Simulation summary

According to HISS, Mn5Si3-type Zr5Si3 (P63/mcm) has a density of electronic states g(E) within roughly 0.4 eV on either side of the Fermi level of 0.355 states/eV per atom. At the HSE06 level, the point defect Y_Rh in B2 RhAl (on 1 of 16 sublattice sites) shows a density of electronic states g(E) within roughly 0.4 eV on either side of the Fermi level of 0.258 states/eV per atom. According to HISS, the point defect Ce_Ba in Ba₂LaTaO₆ (R3̄) (25% Ce-doped) has a calculated HOMO-LUMO gap of 0.648 eV, a M_tot per cell of 2 μB and a highest spin moment of any atom of 1.013 μB. According to PBEsol, the point defect Nb_Sn in rock-salt SnSe (on 1 of 16 sublattice sites) (remark: doubtful) has a ΔE_sub of 1.19 eV. At the r2SCAN level, the point defect V_Ca⁰ in CaPdAu (C2/m) (36-site supercell, all Δμ = 0 relative to the elemental phases) shows an energy of formation of 1.41 eV. At the HSEsol level, CoNiCu₃Al₅(110) (P4mm) (thickness t = 6.2 Å) (remark: doubtful: it includes the strain energy of another functional's geometry) shows a surface energy γ of 1.54 J m-2. At the r2SCAN level, MgCr5Te3Se5 (Cm) shows a net spin moment of 1.14 μ_B/atom. At the LDA level, La₂Pd₂Bi (P4/mbm) shows a density of electronic states g(E) within roughly 0.4 eV on either side of the Fermi level of 0.629 states/eV per atom. At the LDA level, InGaSSe(100) (Pmn2₁) (thickness t = 3.9 Å) (remark: doubtful: it includes the strain energy of another functional's geometry) shows a surface energy γ of 0.32 J m-2. According to HSE06, Sr₃SeTe₂(001) (Immm) (thickness t = 20.6 Å) has an ionization potential (IP) of 4.75 eV. At the r2SCAN level, PdNi₂(0001) (P3̄m1) (thickness t = 12.4 Å) shows a density of electronic states g(E) within roughly 0.2 eV on either side of the Fermi level of 1.012 states/eV per atom, a spin polarisation near the Fermi level of -65.01 % and a highest spin moment of any atom of 0.982 μB. According to HSE06, RbAlPH (P6₃mc) has an a-axis lattice constant of 3.970 Å and a cell parameter along the c axis of 12.77 Å. According to PBEsol, Mn2Ir2Ni5 (C2/m) has a net spin moment of 0.62 μ_B/atom. At the HSE06 level, the point defect V_O⁰ in TlCoB₂O₆ (R3̄) (supercell of 30 atoms) shows a calculated HOMO-LUMO gap of 0.549 eV, a M_tot per cell of 10 μB and a highest spin moment of any atom of 3.166 μB. At the r2SCAN+D3(BJ) level, the point defect Rh_Nb⁰ in NbRh₂Pt (P4/mmm) (supercell of 32 atoms) shows a density of electronic states g(E) within roughly 0.4 eV on either side of the Fermi level of 0.781 states/eV per atom. At the SOGGA level, a (101̄0)-oriented film of Cu₅Al (~8 Å thick ({11-20} of the parent hexagonal lattice), outermost Cu replaced by Co) shows a net spin moment of 0.49 μ_B/atom. According to PBEsol, Cu₄Hg₂SnGeS₈ (Amm2) has a heat of formation of -0.33 eV/atom. At the r2SCAN+rVV10 level, RhNiCuZn(110) (F4̄3m) (thickness t = 10.2 Å) shows a calculated band gap of 0.00 eV. At the LDA level, Cs₂CaCdI₆ (P3̄m1) shows a calculated band gap of 2.18 eV. According to r2SCAN, Fe3Co2Pt4Ni (Pmm2) (remark: without LO-TO splitting) has a highest Γ-point phonon frequency of 246 cm^-1. At the HSE06 level, Sb substituting for Mg in orthorhombic MgSiN2 (Pna21) (25% Sb) shows an a-axis lattice constant of 5.314 Å, a b lattice parameter of 6.676 Å, a cell parameter along the c axis of 5.120 Å and a ΔV_atom/V_atom of 7.372 %. At the PBEsol level, Ni substituting for Cu in PtAgCu2 (I4/mmm) (1 in 16) shows a density of electronic states g(E) within roughly 0.4 eV on either side of the Fermi level of 0.421 states/eV per atom. At the PBEsol level, the point defect V_O⁰ (site 2 of 2) in LiRuO₃ (C2/m) (30-site supercell, all Δμ = 0 relative to the elemental phases) shows an energy of formation of 2.60 eV. According to r2SCAN, TaRhCuNi₃ (R3m) has a polycrystalline transverse sound velocity of 3.071 km/s and a Debye temperature from elastic wave velocities of 445.3 K.